crystal; symmetry; functional; r2SCAN E_g w/ SOC [eV]
C₁₄H₁₈Br₂N₂; P1, #1; r2SCAN + spin-orbit coupling; 2.37
C₆H₄N₂O₇; P2₁, #4; r2SCAN + spin-orbit coupling; 2.32